DFT (LDA) predicts that Al2CO (P-4m2) has a harmonic average of the effective mass of holes over crystal directions of 0.701 m_0.
r²SCAN+SOC predicts that PdCu4Sb (F-43m) (under +1.12% shear between [001] and [110]) has an electronic density of states near the Fermi level (within about 0.2 eV) of 0.387 states/eV per atom, a strain energy Es of 0.239 meV/atom and a shearing stress (τ) of 0.504 GPa.
DFT-HSE06 predicts that RuAlCl6 (R-3m) (uniaxial [0001] strain of -1%) (remark: not the ground state) has a largest local magnetic moment (spin contribution) of 0.865 Bohr magnetons.
r²SCAN+D3(BJ) predicts that GaNH2 (P3m1) has a unit cell dimension a of 3.186 Å, a unit-cell parameter c of 4.624 Å, a calculated density of 3.502 g/cm3 and an avg. NN distance rNN of 1.293 Å.
DFT-HSE06 gives Ti2MoAl (Fm-3m) (remark: doubtful: it includes the strain energy of another functional's geometry) a formation enthalpy of -0.36 eV/atom.
DFT-r2SCAN predicts that Sc2CuO4 (P4/ncc) (remark: not the ground state) has a formation enthalpy of -2.89 eV/atom.
WC gives Ba2CaZn3O3S3 (R3) (-1.5% biaxial strain in the (0001) plane) a theoretical band gap of 2.41 eV.
HSE12+SOC gives ScGe2SbSe2S3 (Cm) (remark: doubtful: the cell and its end members may not have kept one structure) a mixing energy relative to ScGe2SbSe5 and ScGe2SbS5 in the Cm structure of 7.870 meV/atom.
PET-OMat-S+D3(BJ) (machine-learned potential) predicts that ordered HgS0.25Se0.25Te0.5 (I-42m) (uniaxial [110] strain of +2.4%) (remark: without LO-TO splitting) has a highest phonon wavenumber at q = 0 (without LO–TO splitting) of 222 cm⁻¹.
PET-OMat-S (machine-learned potential) gives Ta2Nb2AsSb3 (Pmm2) a volume per atom of 20.6 A^3/atom.
Hartree-Fock+SOC predicts that Ca2AlSbO6 (C2/m) has a theoretical band gap of 14.66 eV.
DFT-PBEsol predicts that Sc2In2BN5 (R3m) has an electron effective mass of 0.46 m_0.
r²SCAN+SOC predicts that WGaAl2 (I4/mmm) has a volume per atom of 14.9 A^3/atom.
DFT-PBEsol gives ZrNiCuSi2 (I-4m2) (uniaxial [100] strain of -1.2%) a frequency of the lowest Γ-point optical mode (negative values denote imaginary frequencies) of 167.5 cm⁻¹.
DFT-HSE06 predicts that LuIr (P63/mmc) (uniaxial [0001] strain of +2.4%) has a theoretical band gap of 0.00 eV.
DFT-PBEsol predicts that ordered AlAs0.5Sb0.5 (I-42d) has a formation enthalpy of -0.27 eV/atom.
DFT-r2SCAN predicts that ordered Zr0.5Ti1.5N (Amm2) has a formation enthalpy of -1.41 eV/atom.
PET-OMat-S (machine-learned potential) predicts that Sn7Ge3PbSi (P3m1) (1.5 GPa) has a frequency of the lowest Γ-point optical mode (negative values denote imaginary frequencies) of 22.64 cm⁻¹.
DFT-HSE06 predicts that ordered ZnS0.25Se0.5Te0.25 (Pmm2) has an electron effective mass of 0.14 m_0.
DFT (LDA) predicts that MgTe (P42/mnm) has an orientationally averaged electronic relative permittivity εr,∞ of 5.375, a zero-frequency electronic refractive index (directional average) of 2.318 and a linear birefringence (e-ray index minus o-ray index) of -0.002.
DFT-r2SCAN predicts that In2AlGaN3P (Cm) has a formation enthalpy of -0.36 eV/atom.
DFT-HSE06 gives Sc3Ga2Al2N7 (R-3m) (on the lattice of Sc3In2Al2N7) a theoretical band gap of 1.57 eV.
HSE06+D3(BJ) gives C2F6S (P21/m) (3 GPa) a volume per atom of 11.9 A^3/atom.
PET-OMat-S (machine-learned potential) predicts that AgMnO2 (C2/m) (ε_biax = +2% in the (100) plane, all other strains zero) (remark: not the ground state; without LO-TO splitting) has a highest phonon wavenumber at q = 0 (without LO–TO splitting) of 556 cm⁻¹.